DFT results

r²SCAN predicts that rhombohedral CsFeF6 (space group R-3) has a magnetic moment of 0.00 μB per atom.
r²SCAN gives LiScPtSi (space group F-43m) a magnetic moment of 0.00 μB per atom.
r²SCAN predicts that orthorhombic Hf3Ta2Ir3 (space group Cmcm) has a magnetic moment of 0.00 μB per atom.
GGA-PBE predicts that orthorhombic PdPtZn (space group Pnma) has a magnetic moment of 0.00 μB per atom.
r2SCAN+D4 predicts that SiH3F (space group Cmc21) has a magnetic moment of 0.00 μB per atom.
r2SCAN+D4 gives rhombohedral HClO (space group R-3) a magnetic moment of 0.00 μB per atom.
GGA-PBE predicts that tetragonal YAuAl3 (space group I4mm) has a magnetic moment of 0.00 μB per atom.
r²SCAN predicts that tetragonal KAu2As4 (space group I4/mmm) has a magnetic moment of 0.00 μB per atom.
r2SCAN+rVV10 predicts that orthorhombic KB5O6(OH)4·2H2O (space group Aea2) has a magnetic moment of 0.00 μB per atom.
GGA-PBEsol gives BaFe2S3 (space group Cmcm) a magnetic moment of 0.00 μB per atom.
r²SCAN predicts that Mn6AlB2 (space group I4/mcm) has a magnetic moment of 0.00 μB per atom.
r²SCAN predicts that hexagonal Fe7C3 has a magnetic moment of 1.49 μB per atom.
r²SCAN gives cubic CaPd3O4 (space group Pm-3n) a magnetic moment of 0.00 μB per atom.
r²SCAN gives monoclinic Rb2TiSiO5 (space group Cm) a magnetic moment of 0.00 μB per atom.
r²SCAN gives Sc2CuGa8 (space group P4/mmm) a magnetic moment of 0.00 μB per atom.
r²SCAN predicts that triclinic LiHCO3·H2O (space group P1) has a magnetic moment of 0.00 μB per atom.